DFT results

r2SCAN+rVV10 predicts that the band of the C-C stretch of CH2 bonded to two C (mixed with the rock of CH2 bonded to two C; the 2nd highest in wavenumber of 4 such; one mode per cell) at the reacting site after the step O-H* + Ir(EtCp)(cod) → O-Ir(cod)* + EtCpH (cod = 1,5-cyclooctadiene) on α-cristobalite SiO₂(101) surface with 4.9 single silanol groups per nm² (simulation cell of 1.6 nm²) (remark: such values missed their lab check in r2SCAN+rVV10; the product may have lower forms) has a ν̃_harm of 1017 cm-1.